Crystal; Symmetry; Case; Functional; Remark; Result
Mo(110)-(2×1) with 0.5 ML of O in threefold hollow sites; -; reacted AlMe3 (split into C2H6Al (on O) and CH3 (on Mo)), at a coverage of 0.89/nm²; r²SCAN on r²SCAN+rVV10 geometries; other products may be lower; work function with the adsorbate present 4.74 eV
W(110) + 3.5 Cl/nm² (adsorbed on the bare surface); -; reaction HCl(g) → Cl(surface) + 1/2 H2(g), surface unit cell of 0.85 nm²; RPBE//r²SCAN+rVV10; r2SCAN+rVV10 missed its lab check; mean energy of reaction for building up this coverage from zero -1.44 eV
gas-phase dissociative electron attachment e⁻ + Hf(NH2)(NMe2)2 → Hf(NH2)(NMe2) + NMe2⁻; -; -; ωB97M-V//ωB97X-D3(BJ); not checked against measurements; thermodynamic energy threshold E_thr at 0 K 3.22 eV
clean Ru(0001); -; "reaction [C5H7O2]* + Ru(cymene)(chd) → [C5H7O2]Ru(cymene)* + chd (Ru(cymene)(chd) = (1,3-cyclohexadiene)(p-cymene)ruthenium) at a full inhibitor layer of acetylacetone (enol) (bound by Hacac → C5H7O2* + ½ H2; 2.5 per nm²), less one molecule per cell,, surface cell area 1.57 nm², p = 10 Pa"; transition-state theory on rev-vdW-DF2//r²SCAN+rVV10; "not checked against measurements; a spectator ligand has slipped on or left its metal; from a constrained structure, not a true saddle; other bonds change too; the true top may be higher; with estimated vibrations"; "base-10 logarithm of the per-site net rate in s⁻¹ at 150 °C, assuming no competing reactions -6.3; base-10 logarithm of the per-site net rate in s⁻¹ at 250 °C, assuming no competing reactions -5.7; base-10 logarithm of the per-site net rate in s⁻¹ at 350 °C, assuming no competing reactions -5.2"
beta-Si3N4; P63/m; Si on N's site next to a vacancy of N, on the N site with 3 Si neighbours at a mean 1.73 Å and the N site with 3 Si neighbours at a mean 1.74 Å, net spin 0 μB at charge 0 and 1 μB at charge -1, in a metastable form at charge -1; DD-r²SCAN + one-dimensional multiphonon theory with HSE06 coupling; "one charge is never the lowest (negative U); from an extrapolated curve; depends on where the coupling is taken; such values missed their lab check badly, and real capture can be far faster"; direct MPE electron capture cross section at 300 K (initial charge 0) 1.4e-24 cm²
amorphous mixed oxide of indium, gallium and zinc in the atomic proportions 2:2:1; -; "In atom (bonded to 5 O; 2.77 Å from the defect) at interstitial H (charge -1; as a hydroxyl; nearest metals In at 2.6 Å, In at 2.8 Å, In at 2.9 Å, Ga at 3.0 Å and In at 3.1 Å)"; DFT (r2SCAN); "not checked against measurements; a learned potential made the glass; the structure isn't a minimum in HSE06; metals trap two of the electrons, and in HSE06 such forms are almost never as stable as charge +1; includes a lasting rearrangement of the glass; without the cell's charged background, about 0.2 eV higher per unit of positive charge; with the core hole its sign may differ"; "initial-state In 1s core-level binding energy shift relative to the In average in the defect-free film 0.02 eV; defect-induced initial-state shift in the In 1s binding energy of the same atom 0.43 eV"
gas-phase ion-pair formation e⁻ + Ru(allyl)Cl(CO)3 → Ru(allyl)Cl(CO)2⁻ + CO⁺ + e⁻; -; -; PBE0-D3(BJ)//ωB97X-D3(BJ); not checked against measurements; thermodynamic energy threshold E_thr at 0 K 13.59 eV
amorphous mixed oxide of indium, gallium and zinc in the atomic proportions 5:1:3; -; "Zn atom (bonded to 4 O; 3.99 Å from the defect) at an O vacancy holding one H (charge +1; as H on metal; the missing O was bonded to 3 In and 1 Zn; nearest metals In at 2.0 Å, In at 2.4 Å, In at 2.5 Å, Zn at 2.9 Å and In at 3.4 Å)"; DFT (r2SCAN); "not checked against measurements; a learned potential made the glass; the structure isn't a minimum in HSE06; without the cell's charged background, about 0.2 eV higher per unit of positive charge; with the core hole its sign may differ"; "initial-state Zn 1s core-level binding energy shift relative to the Zn average in the defect-free film 0.00 eV; defect-induced initial-state shift in the Zn 1s binding energy of the same atom -0.09 eV"
gas-phase dissociation 4-CF3C6H4NH2⁺ → C7H4F3 (SMILES FC(F)(F)c1cc[c]cc1) + NH2⁺; -; parent molecule: 4-(trifluoromethyl)aniline; ωB97M-V//ωB97X-D3(BJ); not checked against measurements; D(0 K) 7.66 eV
N(CH3)2 ligand dissociation on Al/Rh-terminated RhAl(110) (Al(N(CH3)2)Cl* → AlCl* + N(CH3)2*); -; -; harmonic transition-state theory on r²SCAN+rVV10//rev-vdW-DF2; the same calculation in rev-vdW-DF2 missed its lab check on barriers; "decadic logarithm of the forward rate coefficient in s⁻¹ at 200 °C 6.0; decadic logarithm of the forward rate coefficient in s⁻¹ at 300 °C 7.1; decadic logarithm of the forward rate coefficient in s⁻¹ at 400 °C 7.9; log10 of the reverse reaction rate per site in s⁻¹ at unit coverages and 300 °C 10.5"
non-crystalline In-Zn oxide of metal composition In:Zn = 1:3; -; "Zn atom (bonded to 5 O; 2.51 Å from the defect) at interstitial H (charge +1; as a hydroxyl; nearest metals Zn at 2.3 Å, Zn at 2.4 Å, Zn at 2.5 Å, Zn at 2.6 Å and Zn at 2.7 Å)"; DFT (r2SCAN); "such values missed their lab check; a learned potential made the glass"; "electric quadrupole interaction constant C_Q(⁶⁷Zn) 16.0 MHz; asymmetry ηQ of the quadrupole coupling tensor 0.23"
gas-phase reaction Al(CH3CH(CH3)O)(CH3)2 + Si(NH2)(OSiH3)3 → Al(CH3)2(NH2) + Si(OSiH3)3(OCH(CH3)2); -; "second reactant: a molecular model of an amino group on oxide; surface modeled: silicon oxynitride"; r²SCAN-D4//ωB97X-D3(BJ); not checked against measurements; ΔH_rxn at 298 K -7.7 kJ mol⁻¹
initially bare TiN(100) after substitution of 1.4 N per nm², each by 3 F; -; surface unit cell of 0.71 nm²; r²SCAN+rVV10; from a provisional projection; "average Ti-N back-bond ICOHP before surface modification (bonds that stay intact, surface Ti that receives 1 added F) -3.38 eV; back-bond strength as mean ICOHP after modification, intact Ti–N bonds of surface Ti bonded to 1 added F -3.77 eV"
Al substituting for Co at the coincidence interface of Si-terminated CoSi2(111) with N-terminated WC-type TaN(0001); -; substituting for Co 1.4 Å from the interface plane, one solute atom per 0.86 nm², matched at 7:12 surface cells, rotated by 10.9°, TaN strained by -2.2% and -2.2%; DFT (r2SCAN); "not checked against measurements; an idealized interface, with no sites tried inside the TaN; a lower structure may exist; the clean interface may be only metastable"; segregation energy relative to a substitutional site in bulk CoSi2 (negative = favorable segregation) -0.76 eV
amorphous InGaZnO4 (cooled at 270 K/ps); -; Zn atom (bonded to 4 O at 1.92 to 2.02 Å) (the lower in coupling of 2 such), defect-free, quenched sample 1; LAK on r²SCAN geometries; "such values missed their lab check; a learned potential made the glass"; electric quadrupole interaction constant C_Q(⁶⁷Zn) -21.0 MHz
pristine (-111) facet of m-HfO2; -; C atom (bonded to 3 H and Ga, and to Hf of the surface) of intact adsorbed GaMe3, at a coverage of 0.76/nm²; HSE06 ΔSCF on r²SCAN+rVV10 geometries; its lab check passed, but had no case like this; C 1s XPS binding energy referred to the vacuum level of the surface before adsorption and calibrated to a single measured peak 288.67 eV
SiH2N(C(CH3)(NCH3))(CH3)* → Me-amd* + SiH2* on Si-terminated IrSi(011) (b < a < c); -; Me-amd: N,N'-dimethylacetamidinate; harmonic transition-state theory on r²SCAN+rVV10//rev-vdW-DF2; the same calculation in rev-vdW-DF2 missed its lab check on barriers; "decadic logarithm of the forward rate coefficient in s⁻¹ at 200 °C 7.5; decadic logarithm of the forward rate coefficient in s⁻¹ at 300 °C 8.4; decadic logarithm of the forward rate coefficient in s⁻¹ at 400 °C 9.0; log10 of the reverse reaction rate per site in s⁻¹ at unit coverages and 300 °C 7.3"
C-substituted InP (F-43m, 3.7% C occupancy on the P site, 7.3×10²⁰ cm⁻³); -; neutral dopants in a periodic supercell, lattice constants fixed at the undoped r2SCAN+rVV10 values, without SOC; HSE06 on r²SCAN geometries; this method missed its lab check; "rigid-band blue shift of the absorption edge of the undoped host at the same hole density 0.382 eV; rigid-band m*_opt of the dopant-free host at matched hole concentration 0.500 m₀; unscreened plasmon energy of the undoped host at matched hole density in the rigid-band approximation (RBA) 1.42 eV"
TiN(111)/monoclinic HfO2(001)/TiN(111) capacitor; -; mean line of the regular Ti atoms inside the electrode in a stack; r²SCAN ΔSCF; one small model of the interface; binding energy of the titanium 2p3/2 core level from the Fermi energy, calibrated using one experimental line 455.21 eV
non-crystalline In-Zn oxide of metal composition In:Zn = 5:1; -; "O atom (bonded to 3 In and 1 Zn; 3.29 Å from the defect) at an O vacancy holding two H (charge +2; as one H on metal and a hydroxyl; the missing O was bonded to 3 In; nearest metals In at 2.1 Å, In at 2.1 Å, In at 2.3 Å, In at 3.4 Å and In at 3.6 Å)"; HSE06 on r²SCAN geometries; "such values missed their lab check; a learned potential made the glass; includes a lasting rearrangement of the glass"; ¹⁷O quadrupole coupling constant (C_Q) 4.03 MHz
Pd/1T-ZrS2 monolayer with one upper-face S monovacancy (one Pd atom, no substrate); -; -; RPBE on r²SCAN+rVV10 geometries; the same calculation in r2SCAN+rVV10 missed its lab check; "binding strength at the deepest site, measured from the isolated atom (positive if bound) 3.27 eV; energy of the transition state for crossing the sheet, with the free atom as zero -1.31 eV; energy of the lowest-energy site referenced to the adatom on the pristine sheet -0.47 eV; energy change from an adatom on the pristine sheet to the transition state for crossing the sheet 1.49 eV"
GaAs (F-43m) with Si on 1.56% of the As sites (3.4×10²⁰ cm⁻³); -; periodic array of neutral dopants, at the undoped r2SCAN lattice, no spin-orbit coupling; TASK on r²SCAN geometries; not checked against measurements; "hole Fermi energy measured down from the top of the valence band 0.147 eV; energy difference between the conduction band edge and the Fermi level (Ec − EF) 1.662 eV"
Bi at the Cu(111)/TaN(0001) coincidence interface with N-terminated WC-type TaN; -; substituting on the most compressed Cu site, one solute atom per 0.66 nm², matched at 4:3 surface cells, rotated by 30°, TaN strained by -0.6% and -0.6%; DFT (r2SCAN); "not checked against measurements; an idealized interface, with no sites tried inside the TaN"; dopant or impurity segregation energy, bulk Cu substitutional site as zero (negative if trapped) 0.67 eV
Si(100)-(2×1), with one Cl on each dimer atom, then modified (Cl replaced by F: 3.4 per nm²); -; recoil ejection of SiF from the surface, kick along the outward normal to the group SiF as a whole, which has 3 Si-Si bonds to the surface and whose Si lies 1.93 Å below the highest atom, 1.18 nm² cell at 0 K; DFT (r2SCAN); -; "mean length of its Si-Si bonds to the surface (before the kick) 2.37 Å; Si-F bond length within the group (before the kick) 1.61 Å; total QTAIM charge of the group prior to recoil -0.02 e"